{"compound": "a free-standing (001) film of 6 cation layers cut from polar orthorhombic (Pca21) HfO2", "system": "polar axis c, 1×2 cell, with 2 × (OH⁻ added on the positive face and H⁺ added on the negative face), doped with 1 Ca for Hf and 1 O vacancy per 52 Å² cell, dopants in the outermost cation layer at the polarization's negative face", "method": "one-shot HSE06 on r2SCAN+rVV10 orbitals and geometries", "remark": "not checked against measurements; sensitive to the arrangement of H; the k-mesh can miss a band edge", "surface ionization energy at the positive end of the polarization [eV]": 7.54, "ionization potential (IP) of the negative polar face [eV]": 6.41, "depth of the conduction band minimum below the vacuum level of the positive polar face [eV]": 2.28, "Eea (negatively polarised face) [eV]": 1.16, "computed E_gap (counting any surface states) [eV]": 5.25}
{"compound": "M-phase (P21/c) HfO2 (101) film with 3 layers of metal ions and vacuum on both sides", "system": "clean surface", "method": "r2SCAN+rVV10", "remark": "not checked against measurements; the film left that phase as it relaxed, and what it became depends on the search; the k-mesh can miss a band edge", "IP (average of both sides) [eV]": 7.78, "E_vac − E_CBM averaged over both faces [eV]": 3.32, "computed E_gap (counting any surface states) [eV]": 4.46}
{"compound": "(100) slab in vacuum with 5 cation layers cleaved from bulk rock-salt ZnO (space group Fm-3m)", "system": "clean surface", "method": "r2SCAN+rVV10", "remark": "the same calculation in HSE06 missed its lab check; the k-mesh can miss a band edge", "mean bulk-based ionization potential (IP) of the top and bottom surfaces [eV]": 5.29}
{"compound": "substrate-free Hf0.5Zr0.5O2 film 2 cation layers thick, cut parallel to the (001) plane of the tetragonal P42/nmc crystal", "system": "2 O replaced (2 F for each) per 26 Å² surface cell per side, layer-by-layer Hf/Zr ordering, indices of the 3.6 × 3.6 × 5.2 Å bulk cell", "method": "r2SCAN+rVV10", "remark": "not checked against measurements; the film left that phase as it relaxed, and what it became depends on the search; the k-mesh can miss a band edge", "IP (average of both sides) [eV]": 8.06, "E_vac − E_CBM averaged over both faces [eV]": 3.22, "computed E_gap (counting any surface states) [eV]": 4.84}
{"compound": "substrate-free ZrO2 film 8 cation layers thick, cut parallel to the (100) plane of the tetragonal P42/nmc crystal", "system": "Miller indices based on a 3.6 × 3.6 × 5.2 Å unit cell, each surface carrying 3 extra O in peroxide form per 37 Å² cell", "method": "r2SCAN+rVV10", "remark": "the same calculation in HSE06 missed its lab check; it may have no barrier to the lower form; only metastable; the k-mesh can miss a band edge", "mean bulk-based ionization potential (IP) of the top and bottom surfaces [eV]": 6.86}
{"compound": "4-cation-layer free-standing (001) slab of α-PbO2-structured SnO2 (Pbcn)", "system": "clean slab, indexed to a 4.7 × 5.7 × 5.2 Å bulk cell", "method": "r2SCAN+rVV10", "remark": "not checked against measurements; it may have no barrier to the lower form; only metastable; the k-mesh can miss a band edge", "higher of the two faces' vacuum levels minus the valence band edge energy [eV]": 7.58, "IE (lower-E_vac face) [eV]": 7.39, "depth of the conduction band minimum below the higher of the two surface vacuum levels [eV]": 6.47, "χ (surface with lower E_vac) [eV]": 6.28, "computed E_gap (counting any surface states) [eV]": 1.11}
{"compound": "freestanding (0001)-oriented α-Al2O3 (corundum structure, R-3c) film 8 cation layers thick", "system": "planes indexed using lattice constants 4.8, 4.8, 13.0 Å, after adsorption of 1 H2O on each face of the 20 Å² cell", "method": "r2SCAN+rVV10", "remark": "the same calculation in HSE06 missed its lab check; sensitive to the arrangement of H; the k-mesh can miss a band edge", "mean bulk-based ionization potential (IP) of the top and bottom surfaces [eV]": 7.81}
{"compound": "M-phase (P21/c) ZrO2 (-111) film with 6 layers of metal ions and vacuum on both sides", "system": "2 Zr of the outermost cation layer replaced by Gd, with 1 O vacancy, per 44 Å² cell, no adsorbates", "method": "r2SCAN+rVV10", "remark": "not checked against measurements; the k-mesh can miss a band edge; 4f levels left out", "ionization potential (IP) at the face nearest the dopants [eV]": 5.77, "ionization energy at the surface far from the dopants [eV]": 6.85, "electron affinity χ on the dopant side [eV]": 1.88, "electron affinity (EA) at the face farther from the dopants [eV]": 2.96, "computed E_gap (counting any surface states) [eV]": 3.89}